Calculated properties

Task: estimate the r²SCAN-D4/SMD//B3LYP-D4 result for Si–Si bond rupture in aqueous medium with OH⁻ as the etching species (silicon represented by the cluster Si(SiH3)F2–SiH3) (1 further explicit water, etchant at 1 mol/L, associative path) (remark: this method missed its lab check; no saddle was found, so a constrained structure stands in for it; in ωB97M-V/SMD it lies below a neighboring minimum, so is no barrier from that side; with so few waters the separated reactants lie too high, so the etchant seems too reactive).
Answer: G(TS1) − G(separated reactants) for Si–O bond formation with H transfer at 25 °C 25.2 kJ/mol

Task: estimate the LC-ωPBE-D3(BJ)/SMD//B3LYP-D4 result for H2O2-induced Si–C bond oxidation in aqueous medium for a cluster mimicking low-k SiOC:H (Si(OH)2F-CH3) (3 further explicit waters, etchant at 1 mol/L, multistep oxidation) (remark: this method missed its lab check; in ωB97M-V/SMD it lies below a neighboring minimum, so is no barrier from that side).
Answer: G(TS1) − G(separated reactants) for Si–O bond formation with H transfer at 25 °C 63.1 kJ/mol

Task: estimate the r²SCAN-D4/SMD//B3LYP-D4 result for the Ga(OH)2(H2O)-OGa(OH)2(H2O) + HF2⁻ + NH4⁺ reaction (aqueous, Ga-O cleavage, Ga2O3 cluster model) (3 further explicit waters, etchant at 1 mol/L, its parts already together, a path on which the metal first binds the new group) (remark: this method missed its lab check; includes the metal's uptake of water; the metal may hold too few waters; forms with a further bridge, which can be much lower, were left out).
Answer: free energy of the Ga–F bond-forming transition state TS1 relative to the isolated reactants at 25 °C -18.8 kJ/mol, G_rel of the 1st intermediate (intact bond, new metal-bound group other than H2O, T = 25 °C, referenced to separated reactants) -43.4 kJ/mol and free energy of the Ga–F bond-forming/H-transfer transition state TS2 at 25 °C relative to the reactants at infinite separation -27.7 kJ/mol

Q: What does ωB97M-V/C-PCM//B3LYP-D4 give for Si–O bond cleavage in SiF3-OSiH3 (a cluster model of SiO2) by HF2⁻ in aqueous solution (1 further explicit water, etchant at 1 mol/L, associative path) (remark: this method missed its lab check; no saddle was found, so a constrained structure stands in for it; with so few waters the separated reactants lie too high, so the etchant seems too reactive)?
A: The G(TS1) − G(separated reactants) for Si–F bond formation with H transfer at 25 °C is 32.2 kJ/mol.

Q: What does LC-ωPBE-D3(BJ)/SMD//B3LYP-D4 give for the aqueous cleavage of the Si-O bond of Si(CH2OH)(OH)2-OSiH3 (a cluster model of a low-k film or a silane's monolayer) by acid hydrolysis with H3O⁺ (3 further explicit waters, etchant at 1 mol/L, associative path) (remark: this method missed its lab check; in ωB97M-V/SMD it lies below a neighboring minimum, so is no barrier from that side; probably too high, as the hydronium must stay beside the bond)?
A: The first transition-state Gibbs energy referenced to infinitely separated reactants (silicon–oxygen bond formation and 2 hydrogen transfers, 25 °C) is 78.0 kJ/mol and the G_rel of transition state 2 (H transfer and Si–O bond rupture, 25 °C, zero at the isolated reactants) is 76.5 kJ/mol.

Q: What does LC-ωPBE-D3(BJ)/SMD//B3LYP-D4 give for cleavage of the Ge(OH)-Ge back bond (the Ge-Ge bond) by aqueous OH⁻ at a corner of a ten-atom Ge cluster capped with H, representing a Ge(111) face (3 further explicit waters, etchant at 1 mol/L, direct path with no adduct) (remark: this method missed its lab check; the vibrations don't confirm a saddle)?
A: The Gibbs free energy change from the isolated reactants to the first transition state, where the germanium–oxygen bond forms and the germanium–germanium bond breaks, at 25 °C is 88.6 kJ/mol.

Q: What does DLPNO-CCSD(T)/CBS//B3LYP-D4 plus ωB97M-V/SMD solvation give for the Si(SiH3)F2-H + H2O2 + HF reaction in water oxidizing the Si-H bond (silicon cluster model) (3 further explicit waters, etchant at 1 mol/L, its parts already together, multistep oxidation) (remark: this method missed its lab check; in ωB97M-V/SMD it lies below a neighboring minimum, so is no barrier from that side)?
A: The G(TS1) − G(separated reactants) for Si–O bond formation with H transfer at 25 °C is 45.0 kJ/mol.

Task: estimate the LC-ωPBE-D3(BJ)/SMD//B3LYP-D4 result for the wet-etch step in which HF in water breaks the Ta-O bond of the Ta2O5 cluster model TaO(OH)2-OTaO(OH)2 (2 further explicit waters, etchant at 1 mol/L, a path on which the metal first binds the new group) (remark: this method missed its lab check; in ωB97M-V/SMD it lies below a neighboring minimum, so is no barrier from that side; includes the metal's uptake of water; the metal may hold too few waters; forms with a further bridge, which can be much lower, were left out).
Answer: G(TS1) − G(separated reactants) for Ta–F bond formation with H transfer at 25 °C -39.0 kJ/mol